r2SCAN+rVV10 predicts that Zn/Cu(100) (single adatom) (remark: this method missed its lab check on metal adatoms) has an adsorption energy relative to the free atom (negative = bound) of -1.720 eV.